rhombohedral Y2SnN (R-3m), (11-20) face, 5.2 Å film; r2SCAN; density of states N(E) averaged over approximately EF ± 0.2 eV 0.816 states/eV per atom
monoclinic SnSSe (C2/m); r2SCAN+D3(BJ)-ATM; V/N 25 A^3/atom